First-principles data

Calculations on a (11-20)-oriented Pb2SnSeTe2 surface (#156) (4.4 Å slab) with HISS+SOC yield a calculated band-gap energy of 1.46 eV.